DFT results

DFT-r2SCAN run on amorphous In-Ga-O with In:Ga = 3:1, O atom (bonded to 3 In and 1 Ga; 2.60 Å from the defect) at an O vacancy holding two H (charge +2; as one H on metal and a hydroxyl; the missing O was bonded to 3 In; nearest metals In at 1.8 Å, In at 2.2 Å, In at 2.3 Å, In at 3.7 Å and In at 3.7 Å) (remark: such values missed their lab check; a learned potential made the glass) finished: oxygen-17 quadrupolar coupling C_Q = -1.52 MHz, η (EFG) = 0.41
HSE06+rVV10 on r2SCAN+rVV10 geometries run on one Ir atom on free-standing graphene with a six-atom hole (one ring) whose 6 rim atoms are replaced by O (remark: not checked against measurements; assumes that the spin changes freely; a lower state that displaces an atom of the sheet isn't counted) finished: out-of-plane migration barrier through the layer, starting at the deepest site = 1.79 eV
r2SCAN+rVV10 run on one W atom on a perfect, vacancy-free 1T-HfS2 ML sheet (freestanding), landing site, 48 atoms in the sheet supercell finished: energy of the highest occupied state referenced to the atom-side vacuum level = -5.79 eV, LUMO energy relative to the vacuum level on the atom's side = -4.58 eV
harmonic transition-state theory on rev-vdW-DF2 run on ring-opening of surface-bound cyclo[CCHCHCHCH] into CHCHCHCHC* on the aluminum/rhodium-terminated (110) facet of RhAl (remark: this method missed its lab check on barriers; the saddle has no imaginary mode on a rigid slab) finished: log10(kf/s⁻¹) at 200 °C = 1.7, log10(kf/s⁻¹) at 300 °C = 3.7, log10(kf/s⁻¹) at 400 °C = 5.1, lg(k_rev/s⁻¹) at 300 °C = 7.6
RPBE//r2SCAN+rVV10 run on glassy AlOF, reaction Al(HCOO)3* → Al vacancy + Al(HCOO)3(g) at a top Al atom (originally bonded to 4 F and 2 O), on a reconstructed surface, cell area 1.39 nm² (remark: not checked against measurements; a state may be metastable; one site of one small amorphous model) finished: desorption energy of the volatile etch product = 1.85 eV
r2SCAN ΔSCF on r2SCAN+rVV10 geometries run on pristine rhodium (111) substrate, Sn atom (bonded to 4 N, and to 2 Rh of the surface) of intact adsorbed Sn(NMe2)4, adsorbed at an areal density of 1.01/nm² (remark: its lab check passed, but had no case like this; partly dissociated, with a bond stretched by over 18%; its calibration, in a metal, may not carry over; at best metastable, as a reacted form is lower) finished: Sn 3d5/2 BE (vs. EF, one-point calibration to experiment) = 485.09 eV
r2SCAN+rVV10 run on ZrS2 monolayer supported on a polar α-In2Se3-like Ga2Se3 monolayer, 1×1 on 1×1 supercell, polar layer strained to match, polarization pointing away from ZrS2, which sits on the sixfold-coordinated side (remark: not checked against measurements) finished: interlayer adhesion energy = 17.44 meV/Å², spacing of the atomic planes bounding the van der Waals gap = 3.100 Å, number of electrons transferred per unit area from the polar layer to ZrS2 = 1.17 ×10¹² cm⁻²
DFT-r2SCAN run on ordered Hf0.5Zr0.5O2 (space group Pc), Co_{Hf} center, ordered alloy, ground-state structure in each charge state (remark: the supercell may bias an open shell's anisotropy; not checked against measurements) finished: lowest eigenvalue of the elastic dipole tensor in charge state -3, with the Fermi level at the VBM (positive for lattice expansion) = 0.9 eV, intermediate principal component of the defect elastic dipole in charge state -3, Fermi energy at the valence-band maximum, positive for a defect that expands the host = 9.2 eV, elastic dipole tensor, max. principal value (q = -3, EF at VBM, > 0 for expansion) = 13.4 eV
r2SCAN on r2SCAN+rVV10 geometries run on pristine copper (111) substrate, C atom (bonded to 2 H, N and C; one of 2 alike) of intact adsorbed ethylenediamine, adsorbed at an areal density of 1.14/nm² finished: ground-state q_Bader(C) = 0.36 e
CCSD(T)//ωB97X-D3(BJ) run on the gas-phase dissociative electron attachment e⁻ + SiHClBrI → SiHClBr + I⁻ (remark: not checked against measurements) finished: thermochemical threshold at 0 K = 0.13 eV
B3LYP-D4/C-PCM run on the first intermediate in the aqueous cleavage of the Si-N bond of Si(NH2)2(OH)-NH2 (a cluster model of silicon nitride) by F⁻, 3 further explicit waters, etchant at 1 mol/L, associative path; at this point: adduct finished: Si-N bond distance (bond to the leaving group) = 1.780 Å, new Si–F bond length = 1.819 Å, angle between the newly formed bond and the leaving-group bond = 87 deg
ωB97X-D3(BJ) run on reaction of CuCl with Si2Cl6 to form Cu(SiCl3) and SiCl4 in the gas phase finished: S(TS) − S(separated reactants) at 298 K and 1 bar on the singlet spin surface = -156.3 J/(mol K), zero-point energy correction to the activation enthalpy from separated reactants (singlet pathway) = 2.3 kJ/mol